First-principles data

crystal; symmetry; system; method; remark; mass-weighted displacement ΔQ between the charge states (0/-1) [amu^½ Å]; largest displacement of an atom between the charge states (0/-1) [Å]
zinc-blende SiGe; F-43m; Ga on Si's site next to a vacancy of Ge, an ordered alloy, net spin 1 μB at charge 0 and 2 μB at charge -1; HISS; "the same atoms are lower as another defect; the spin is unsure"; 4.03; 0.24